Calculated properties

aqueous reaction GeF3-OSi(OH)3 + HF (Ge–O cleavage, Ge silicate cluster model), 3 additional explicit H₂O, etchant at 1 mol L⁻¹, associative reaction path
functional: PBE0-D3(BJ)/SMD//B3LYP-D4
remark: this method missed its lab check; no saddle was found, so a constrained structure stands in for it
ΔG of TS1 for Ge-O bond formation at 25 °C with respect to the separate reactants: 17.1 kJ mol⁻¹